The point defect O_N (site 3 of 4) in Zr3NbN4 [I4/mmm] (x_O = 12.5%) was studied in r2SCAN meta-GGA, where its mean density of states in a window of roughly ±0.4 eV centred on E_F equals 0.389 states/eV per atom.
Within DFT (PBEsol), MgCd2ZnS4 [Amm2] is found to have a formation energy per atom of -0.82 eV atom⁻¹.
A 2D slab of MoPI [P63mc] (layer number N = 1) was studied in DFT-LDA, where its mean density of states in a window of roughly ±0.2 eV centred on E_F equals 1.104 states/eV per atom.
Within PBE+D3(BJ), a 2D slab of NbWS3Se [C2/m] (layer number N = 1) is found to have a mean density of states in a window of roughly ±0.2 eV centred on E_F of 0.565 states/eV per atom.
Within r2SCAN meta-GGA, the (11-20) surface of TiNbAlC [P-6m2] (6.2 Å film) is found to have a mean density of states in a window of roughly ±0.2 eV centred on E_F of 0.614 states/eV per atom.
The (010) surface of Bi3SbSe2Te4 [Cm] (6.4 Å film) was studied in DFT (PBE) (remark: doubtful: so small a gap may close between the k-points), where its calculated E_gap equals 0.05 eV.
Within SevenNet-l3i5 (machine-learned potential), AlIn2GaTe3Se [Immm] is found to have a Voigt–Reuss–Hill shear modulus of 18.85 GPa, a Young's modulus (Voigt–Reuss–Hill average) of 48.45 GPa, a highest Γ-point phonon frequency of the simulation cell of 235.1 cm^-1, a VRH Poisson's ratio of 0.285, a speed of sound (longitudinal, polycrystalline) of 3.269 km s⁻¹ and a transverse wave speed c_T in a polycrystalline solid of 1.792 km s⁻¹.
The point defect Cd_Ag in AgAl3 [C2/m] (1 out of 9) was studied in DFT (PBEsol), where its ΔE_sub equals 0.45 eV.